DFT results

Crystal; Space group; Case; Theory; Remark; Result
ordered Hf0.5Zr0.5O2; Pc; pair made of carbon at the oxygen position and a hydrogen interstitial, 2Hf+2Zr-coordinated O site (mean 2.19 Å), net spin polarization 1 μB in the 0 charge state and 0 μB in the -1 charge state, 0 state taken in its metastable configuration; HSE06; "one charge is never the lowest (negative U); the host also self-traps holes; from an extrapolated curve; such barriers missed their lab check, and real ones can be far lower"; classical barrier to hole trapping by the defect in charge state -1, from configuration-coordinate curves 0.64 eV
m-ZrO2; -; beryllium at the zirconium position, spin state with total moment 0 μB for defect charge 0 and 1 μB for defect charge -1, metastable form of the defect at charge 0; HISS; "it has rearranged away from the named sites; the same atoms are lower as another defect; a lower electronic state was found; one charge is never the lowest (negative U); the host also self-traps holes; such barriers missed their lab check, and real ones can be far lower"; classical barrier to hole trapping by the defect in charge state -1, from configuration-coordinate curves 0.34 eV
α-quartz SiO2; P3_221; pair made of arsenic at the silicon position and carbon at the oxygen position, spin state with total moment 0 μB for defect charge +1 and 1 μB for defect charge 0; DD-r2SCAN; "it has rearranged away from the named sites; the same atoms are lower as another defect; such barriers missed their lab check, and real ones can be far lower"; "classical barrier to hole trapping by the defect in charge state 0, from configuration-coordinate curves 1.82 eV; hole capture barrier from Marcus theory (initial charge state 0) 1.41 eV"
diamond cubic Si; Fd-3m; pair made of platinum at a substitutional site and antimony at a substitutional site, spin state with total moment 0 μB for defect charge +1 and 1 μB for defect charge 0; r²SCAN; "the carrier changes its orbital on the way; from an extrapolated curve; such barriers missed their lab check, and real ones can be far lower"; height of the crossing point above the initial-state minimum in the configuration coordinate diagram, electron capture at q = +1 0.19 eV
β-Ga2O3; -; sulfur at the oxygen position, on O bonded to 3 Ga at 1.91 Å on average, magnetization 0 μB per cell at charge +4 and 1 μB per cell at charge +3, not the lowest-energy form at charge +4; DD-r2SCAN; "it has rearranged away from the named sites; the same atoms are lower as another defect; a lower electronic state was found; one charge is never the lowest (negative U); one vibration describes it poorly; the host also self-traps holes; such barriers missed their lab check, and real ones can be far lower"; classical barrier to hole trapping by the defect in charge state +3, from configuration-coordinate curves 0.28 eV
wurtzite GaN; P6_3mc; pair made of lithium at the gallium position and zinc at the gallium position, spin state with total moment 2 μB for defect charge +1 and 1 μB for defect charge 0; r²SCAN; "the spin is unsure; such barriers missed their lab check, and real ones can be far lower"; height of the crossing point above the initial-state minimum in the configuration coordinate diagram, electron capture at q = +1 0.58 eV
4H-SiC; -; pair made of oxygen at the carbon position and a hydrogen interstitial, C site with quasi-cubic stacking, spin magnetic moments of 1 μB in the 0 charge state and 0 μB in the -1 charge state, with the 0 state in a metastable atomic configuration; r²SCAN; "one vibration describes it poorly; one charge would lose its carrier to a band; such barriers missed their lab check, and real ones can be far lower"; height of the crossing point above the initial-state minimum in the configuration coordinate diagram, electron capture at q = 0 0.67 eV
sapphire (Al2O3); -; pair made of fluorine at the oxygen position and an oxygen monovacancy, spin state with total moment 0 μB for defect charge +3 and 1 μB for defect charge +2, metastable form of the defect at charge +2; HISS; "the pair isn't bound at some charges; from an extrapolated curve; such barriers missed their lab check, and real ones can be far lower"; height of the crossing point above the initial-state minimum in the configuration coordinate diagram, electron capture at q = +3 1.83 eV
zinc-blende GaAs; F-43m; vacancy of Ga next to interstitial H, net spin 1 μB at charge -1 and 0 μB at charge -2; HISS; "the carrier changes its orbital on the way; from an extrapolated curve; such barriers missed their lab check, and real ones can be far lower"; height of the crossing point above the initial-state minimum in the configuration coordinate diagram, electron capture at q = -1 0.31 eV
baddeleyite-type HfO2; -; pair made of titanium at the hafnium position and a lithium interstitial, spin state with total moment 1 μB for defect charge +2 and 0 μB for defect charge +1; HISS; "the same atoms are lower as another defect; the host also self-traps holes; such barriers missed their lab check, and real ones can be far lower"; "classical barrier to hole trapping by the defect in charge state +1, from configuration-coordinate curves 0.07 eV; hole capture barrier from Marcus theory (initial charge state +1) 0.07 eV"
β-Si3N4; -; technetium at the silicon position, spin state with total moment 2 μB for defect charge +1 and 1 μB for defect charge 0; HISS; such barriers missed their lab check, and real ones can be far lower; "classical barrier to hole trapping by the defect in charge state 0, from configuration-coordinate curves 0.72 eV; hole capture barrier from Marcus theory (initial charge state 0) 0.67 eV"
cassiterite (SnO2); -; nickel at the tin position, spin state with total moment 3 μB for defect charge -1 and 2 μB for defect charge -2; DD-r2SCAN; "the spin is unsure; such barriers missed their lab check, and real ones can be far lower"; "height of the crossing point above the initial-state minimum in the configuration coordinate diagram, electron capture at q = -1 0.24 eV; Marcus barrier for electron capture in charge state -1 0.23 eV; classical barrier to hole trapping by the defect in charge state -2, from configuration-coordinate curves 0.81 eV; hole capture barrier from Marcus theory (initial charge state -2) 0.78 eV"
rutile TiO2; P42/mnm; Pt on Ti's site, net spin 1 μB at charge -1 and 0 μB at charge -2; HSE06; "the spin is unsure; depends on the cell's size; such barriers missed their lab check, and real ones can be far lower"; "height of the crossing point above the initial-state minimum in the configuration coordinate diagram, electron capture at q = -1 0.01 eV; Marcus barrier for electron capture in charge state -1 0.01 eV"
bixbyite In2O3; Ia-3; Os on In's site, on the In site with 6 O neighbours at a mean 2.19 Å, net spin 2 μB at charge +3 and 3 μB at charge +2, in a metastable form at charge +2; HISS; "from an extrapolated curve; such barriers missed their lab check, and real ones can be far lower"; height of the crossing point above the initial-state minimum in the configuration coordinate diagram, electron capture at q = +3 0.21 eV
rutile GeO2; P42/mnm; Mo on Ge's site, net spin 0 μB at charge +2 and 1 μB at charge +1; HISS; such barriers missed their lab check, and real ones can be far lower; "height of the crossing point above the initial-state minimum in the configuration coordinate diagram, electron capture at q = +2 1.52 eV; Marcus barrier for electron capture in charge state +2 1.95 eV; classical barrier to hole trapping by the defect in charge state +1, from configuration-coordinate curves 0.00 eV; hole capture barrier from Marcus theory (initial charge state +1) 0.00 eV"
InGaZnO4; P2/m; pair made of tin at the gallium position and a gallium monovacancy, ordered cations, spin moment of 1 μB in the +1 charge state and 2 μB in the 0 charge state, with the +1 state in a metastable geometry; HISS; "may be a broken-symmetry spin state; one charge is never the lowest (negative U); the spin is unsure; the carrier's state changes on the way, so the curve is extrapolated; from an extrapolated curve; such barriers missed their lab check, and real ones can be far lower"; height of the crossing point above the initial-state minimum in the configuration coordinate diagram, electron capture at q = +1 0.44 eV